HSE06 on r2SCAN geometries run on amorphous InGaZnO4, In atom (bonded to 5 O and 1 H; to 6 O without the defect; 2.25 Å from the defect) at an O vacancy holding one H (charge -1; as H on metal; the missing O was bonded to 3 In and 1 Ga; nearest metals Ga at 1.5 Å, Zn at 1.9 Å, Ga at 2.2 Å, Zn at 3.2 Å and Ga at 3.3 Å) (remark: such values missed their lab check, which had only other elements; a learned potential made the glass; metals trap two of the electrons, and in HSE06 such forms are almost never as stable as charge +1) finished: quadrupole coupling C_Q of ¹¹⁵In = 90 MHz